First-principles data

* RbLa2CuW4O16 [P1]: HSEsol calculated direct band gap 3.03 eV, calculated energy gap including spin-orbit interaction 2.93 eV, density ρ 7.00 g/cc, ΔE vs. competing phases 33 meV per atom
* bismuth gallium sulfide BiGa2S4 [P4/nnc, no. 126], (100) surface plane: r2SCAN surface energy σ 0.27 J/m2
* Mg15In8SnP8N32 [P1, no. 1]: G0W0 with spin-orbit coupling calculated band-gap energy 2.05 eV
* Li6Ni9(PO4)8 [P-1, no. 2], neutral V_O defect, in the oxygen-rich limit: r2SCAN+U defect formation energy 4.92 eV
* strontium rhodium oxide SrRhO3 [Pnma, no. 62]: r2SCAN formation energy from the elements -1.84 eV atom⁻¹
* platinum germanide PtGe64 [R-3m, no. 166]: r2SCAN+rVV10 elongation of the equilibrium morphology 1.006, flatness of the Wulff polyhedron 1, largest {hkl} Wulff area fraction 25 %, average surface energy of the equilibrium crystal shape 1.18 J/m2, 5 nm particle formation energy 0.232 eV atom⁻¹, sphericity of the Wulff shape 0.97
* thallium strontium scandium oxide TlSr16Sc15O40 [Cm, no. 8]: r2SCAN formation energy from the elements -3.33 eV atom⁻¹
* copper indium tin sulfide CuInSnS4 [P4122, no. 91], (001) surface plane: r2SCAN+rVV10 surface energy σ 0.56 J/m2